compound, space group, method, ZnO–MgO mixing energy (F4̄3m endmembers as reference) [meV per atom]
ordered Mg₀.₇₅Zn₀.₂₅O, P4̄3m, rigid-ion Morse (force field), -0.170